Calculated properties

r2SCAN+rVV10 gives WF<sub>6</sub>/O-terminated TiN(111), O filling the next N layer, one in three O bearing H (coverage 1.08 per nm², intact) (remark: an idealized termination) a shortest hydrogen bond (O-H···F, from the surface's H to the acceptor) of 1.84 Å and a largest change in W-F bond length on adsorption of 0.057 Å. r2SCAN+rVV10 predicts that a 90° ferroelectric domain wall lying in the (101) plane of Pca2_1 ZrO<sub>2</sub> in the head-to-tail configuration (a twin that exchanges a and c, by the operation (c,-b,a)) has a mean bond length of Zr (inside a domain) of 2.160 Å, a mean bond length of Zr (at the wall) of 2.166 Å and a mean bond length of Zr (at the moving wall's transition state) of 2.172 Å.